Simulation summary

Task: estimate the PBE0-D3(BJ)/SMD//B3LYP-D4 with 12 explicit outer waters result for the deprotonation of [Y(OH)3(H2O)4] in water to give [Y(OH)4(H2O)2]⁻, H2O and H⁺ (remark: the same calculation in ωB97M-V/SMD missed its lab check; the method's mean absolute error on like measurements is 2.2 log units).
Answer: −log₁₀ Ka (T = 25 °C) 9.5

Q: What does r2SCAN + defect scattering theory give for Al3Zr [I4/mmm, no. 139] (D023 structure) (remark: not checked against measurements; this defect holds the excess only above a site fraction of about 1e-12 at 400 °C)?
A: The Δρ₀ per at% excess Zr, with Zr substituting on the 4e Al sublattice, dilute limit is 27.7 μΩ cm.

Q: What does transition-state theory on r2SCAN+rVV10 give for the reaction Hf(MeCp)2Me(OMe) → Hf(MeCp)2(OMe)* + Me* (Hf(MeCp)2Me(OMe) = methoxo(methyl)bis(methylcyclopentadienyl)hafnium) at a full inhibitor layer of butylphosphonic acid (bound by BuPO3H2 → PC4H10O3* + ½ H2; 5.4 per nm²), less one molecule per cell, on bare W(110) (1.48 nm² cell, gas at 10 Pa) (remark: not checked against measurements; from a constrained structure, not a true saddle; the final products' energy is unknown; the inhibitors move aside, over an unknown barrier; the reference layer relaxed to a lower form; with estimated vibrations)?
A: The log10 of the net rate per site in s⁻¹ at 150 °C, ignoring competing reactions is -72.1, the log10 of the net rate per site in s⁻¹ at 250 °C, ignoring competing reactions is -59.4 and the log10 of the net rate per site in s⁻¹ at 350 °C, ignoring competing reactions is -50.6.

Task: estimate the r2SCAN+rVV10 on rescaled rev-vdW-DF2 geometries result for Cl in place of one Ta atom 2.2 Å below the Ta(110) surface (Cl relaxes off the site) (remark: the same calculation in rev-vdW-DF2 missed its lab check on pure metals).
Answer: ΔE for host + HCl(g) → host with Cl replacing one Ta + ½ H2(g) + Ta(s) 2.65 eV and ΔE_seg (this site minus the equivalent site at 4.6 Å depth) 0.25 eV

Q: What does DFT-PBEsol give for InP [F-43m, no. 216] (under a constant hydrostatic pressure of 8 GPa, in tension along [111], other stresses relaxed, stress and strain counted from the hydrostatic state)?
A: The σ_true at 30% tensile strain is 19.7 GPa.

Q: What does DFT-r2SCAN give for Ni on Si's site in RuSi [Pm-3m] (remark: it's magnetic in only some functionals)?
A: The Ω_rel (supercell size: 216 sites) is -1.7 Å3, the distance from the point-defect atom to the closest ruthenium atom is 2.57 angstrom, the Bader charge of the Ni defect atom is 0.19 e and the m_loc(Ni defect), sign relative to the total moment of the cell is 0.80 μ_B.

Task: estimate the r2SCAN+rVV10 result for a free-standing (001) film of 6 cation layers cut from polar orthorhombic (Pca21) ZrO2 (polar axis c, with 3 H2O taken up on each face per 27 Å² cell, faces named by its polarization as cut) (remark: this method missed its lab check; the film left that phase as it relaxed, and what it became depends on the search; rough, as the bare film leaves this phase).
Answer: mean H2O uptake energy per molecule, relative to the adsorbate-free film (negative if downhill) -1.339 eV

Task: estimate the binary-encounter-Bethe (BEB) theory on Hartree-Fock orbitals with an ωB97M-V threshold result for gaseous ZrO(OH) (name: hydroxooxozirconium) (remark: not checked against measurements; Hartree-Fock's electronic state may differ from DFT's).
Answer: total electron impact ionisation cross-section at 8 eV 0.379 Å², total electron impact ionisation cross-section at 10 eV 0.917 Å², total electron impact ionisation cross-section at 12 eV 1.33 Å², total electron impact ionisation cross-section at 15 eV 2.23 Å², total electron impact ionisation cross-section at 20 eV 3.83 Å² and total electron impact ionisation cross-section at 30 eV 5.84 Å²